Simulation summary

Within optB86b-vdW on r2SCAN geometries, Cu migration by the vacancy mechanism in Ni3Si [Pm-3m] (on Ni's site, paired with a vacancy of Ni) (remark: the same calculation in r2SCAN missed its lab check; an upper bound) is found to have an extrinsic diffusion activation energy (fixed vacancy concentration) of 0.91 eV.
Within optB86b-vdW on r2SCAN geometries, vacancy-mediated migration of K in WC [P-6m2, no. 187] (substitutional on the W site, paired with V_W) (remark: the same calculation in r2SCAN missed its lab check; may not be converged with the cell's size) is found to have an extrinsic diffusion activation energy (fixed vacancy concentration) of 1.97 eV.
Vacancy-mediated migration of Be in MoC [P-6m2, no. 187] (substitutional on the C site, paired with V_C) was studied in PBEsol on r2SCAN geometries (remark: the same calculation in r2SCAN missed its lab check), where its extrinsic diffusion activation energy (fixed vacancy concentration) equals 1.92 eV.
Within RPBE on r2SCAN geometries, vacancy-mediated migration of Cd in V2N [P-31m, no. 162] (on the V sublattice, in a pair with one V vacancy) (remark: the same calculation in r2SCAN missed its lab check) is found to have an extrinsic diffusion activation energy (fixed vacancy concentration) of 2.18 eV.
Within RPBE on r2SCAN geometries, vacancy-mediated migration of Li in AlTi2N [P63/mmc, no. 194] (substitutional on the Al site, paired with V_Al) (remark: the same calculation in r2SCAN missed its lab check) is found to have an extrinsic diffusion activation energy (fixed vacancy concentration) of 0.81 eV.
Rh migration by the vacancy mechanism in Ti2N [P42/mnm] (on Ti's site, paired with a vacancy of Ti) was studied in RPBE on r2SCAN geometries (remark: the same calculation in r2SCAN missed its lab check), where its extrinsic diffusion activation energy (fixed vacancy concentration) equals 1.65 eV.
Zr migration by the vacancy mechanism in HfB2 [P6/mmm] (on Hf's site, paired with a vacancy of Hf) was studied in DFT (r2SCAN) (remark: this method missed its lab check; may not be converged with the cell's size), where its extrinsic diffusion activation energy (fixed vacancy concentration) equals 6.65 eV.
Within DFT (r2SCAN), vacancy-mediated migration of Ga in RhSi [Pnma, no. 62] (Si sublattice, paired with V_Si, lattice parameters b < a < c) (remark: this method missed its lab check) is found to have an extrinsic diffusion activation energy (fixed vacancy concentration) of 0.80 eV.
Vacancy-mediated migration of Bi in CoSi2 [Fm-3m, no. 225] (substitutional on the Si site, paired with V_Si) was studied in RPBE on r2SCAN geometries (remark: the same calculation in r2SCAN missed its lab check), where its extrinsic diffusion activation energy (fixed vacancy concentration) equals 0.38 eV.
K migration by the vacancy mechanism in IrO2 [P42/mnm] (on Ir's site, paired with a vacancy of Ir) was studied in optB86b-vdW on r2SCAN geometries (remark: the same calculation in r2SCAN missed its lab check; a structure wasn't relaxed in its final electronic state; an upper bound), where its extrinsic diffusion activation energy (fixed vacancy concentration) equals 3.79 eV.
Vacancy-mediated migration of Ag in Mo2C [Pbcn, no. 60] (Mo-site substitution plus Mo vacancy, a < c < b cell convention) was studied in PBEsol on r2SCAN geometries (remark: the same calculation in r2SCAN missed its lab check), where its extrinsic diffusion activation energy (fixed vacancy concentration) equals 2.59 eV.
Within PBEsol on r2SCAN geometries, vacancy-mediated migration of Pt in TiB2 [P6/mmm, no. 191] (substitutional on the Ti site, paired with V_Ti) (remark: the same calculation in r2SCAN missed its lab check; may not be converged with the cell's size) is found to have an extrinsic diffusion activation energy (fixed vacancy concentration) of 4.76 eV.